Computed values

## ordered LiBa0.5Sr0.5Sb(11-20) surface (space group P-3m1, trigonal), 4.8 Å thick film
DFT-HSE06 results
calculated smallest direct gap: 1.270 eV